{"formula": "Ti₂O₃F₂", "sg": "Immm", "xc": "r²SCAN", "magnetization M [μ_B/atom]": 0.00}